MgCd3Zn2Te2S4 in Cm was studied in DFT (LDA) (remark: doubtful: it includes the strain energy of another functional's geometry), where its mixing energy relative to MgCd3Zn2S6 and MgCd3Zn2Te6 in the Cm structure equals 23.21 meV per atom.